At the MACE-MPA-0 (machine-learned potential) level, As substituting for Se (next to 2 Ge and 1 Sn) in SnGe3SSe3 in Pm (1 in 12) (remark: doubtful: it includes the strain energy of another functional's geometry) shows a substitutional energy of 1.03 eV.
According to MACE-MPA-0 (machine-learned potential), Sb substituting for Zn in ZnGa2Se4 in I-4 (under +3% of biaxial strain in the (001) plane, 1 in 5) has a substitutional energy of 1.84 eV.
At the DFT-PBE level, substitutional gallium on the arsenic site (GaAs) in Pd₅InAs in P4/mmm (1-in-4 replacement) shows a substitutional energy of -0.06 eV.
According to SevenNet-0 (machine-learned potential), As substituting for C (site 2 of 5) in 15R-SiC in R3m (1 in 20) has a substitutional energy of 2.96 eV.
At the DFT-r2SCAN level, substitutional cesium on the barium site (CsBa) in BaCuZnAs₂ in I4̄m2 (1-in-5 replacement) (remark: doubtful: it includes the strain energy of another functional's geometry) shows a substitutional energy of 2.18 eV.
At the DFT-r2SCAN level, substitutional boron on the silicon site (BSi) (site 5 of 11) in PbSi₁₁ in P3m1 (1-in-44 replacement) shows a substitutional energy of 0.51 eV.
According to revPBE+D3(BJ), Te substituting for Cl in rock-salt CsCl in Fm-3m (1 in 16) (remark: doubtful: it includes the strain energy of another functional's geometry) has a substitutional energy of 4.02 eV.
At the MACE-MPA-0 (machine-learned potential) level, substitutional indium on the aluminum site (InAl) (next to 9 Al, 2 Mo and 3 Ru) in MoRuAl₄ in Cmmm (1-in-24 replacement) shows a substitutional energy of 1.35 eV.